Compound & Space group & Case & Method & Remark & Static relative permittivity & experimental value \\
\hline
CdGa2O4 & P-42m & -1.2% biaxial strain in the (001) plane & PBEsol & - & 8.3 & - \\
SrS3 & Pc & - & r²SCAN & - & 8.8 & - \\
SiGeO$_{4}$ & P1 & ε$_{biax}$ = +1% in the (100) plane & r²SCAN & - & 5.1 & - \\
CsK2F3 & P-3m1 & - & r²SCAN & - & 6.6 & - \\
LiNbO3 & P-1 & - & PBEsol & - & 16.2 & LiNbO3 (R3c): static permittivity = 28 (single crystal, along polar axis) \\
KYO$_{2}$ & P6$_{3}$/mmc & - & r²SCAN & - & 12.8 & - \\
thortveitite (Sc$_{2}$Si$_{2}$O$_{7}$) & C2/m & +1% strain applied along the [001] axis & r²SCAN+D3(BJ)-ATM & - & 9.7 & - \\
Al4GeO8 & C2/m & +2% uniaxial strain along [100], other dimensions held & r²SCAN & - & 8.5 & - \\
BaCaIn2Al2Te8 & P422 & -3% biaxial strain in the (001) plane, other dimensions held & r²SCAN & - & 11.7 & - \\
Zn$_{4}$S$_{2}$SeTe & Pm & +1.6% strain applied along the [100] axis & PBEsol & doubtful & 10.2 & - \\
RbAlO2 & I-42d & - & PBEsol & - & 9.6 & - \\
AgCd$_{2}$InSe$_{2}$S$_{2}$ & Fmm2 & - & r²SCAN & doubtful & 10.0 & - \\
K2TlAsI6 & R3 & - & r²SCAN+D4 & - & 22.2 & - \\
Sc2ZnSnO6 & R3 & -2% uniaxial strain along [0001] & r²SCAN & - & 16.2 & - \\
BaTa$_{2}$O$_{6}$ & P-31m & ε$_{biax}$ = -1.5% in the (11-20) plane & r²SCAN & - & 14.9 & BaTa2O6 (phase not stated): static permittivity = 22 (film) \\
SrNiSeO$_{6}$ & P312 & - & r²SCAN & - & 10.3 & - \\
K$_{2}$GeCl$_{6}$ & I4/m & - & PBEsol & - & 7.7 & - \\
ZnSnF$_{6}$ & R-3 & ε$_{biax}$ = +3% in the (0001) plane & PBEsol & - & 6.2 & - \\
Sr4Sb2O & I4mm & -1.2% biaxial strain in the (001) plane & r²SCAN & - & 18.6 & - \\
MgAg$_{2}$TiS$_{4}$ & I-42m & - & PBEsol & - & 11.0 & - \\
ZrGeO$_{4}$ & I4$_{1}$/amd & - & r²SCAN+D3(BJ) & - & 14.4 & - \\
MgCd$_{2}$BeS$_{4}$ & Pm & - & r²SCAN & - & 8.6 & - \\
Ba$_{2}$SeTe & R-3m & with the lattice vectors of Pb$_{2}$SeTe & r²SCAN & - & 10.3 & - \\
Sc$_{4}$La$_{3}$BiO$_{12}$ & P1 & - & r²SCAN & - & 46.3 & - \\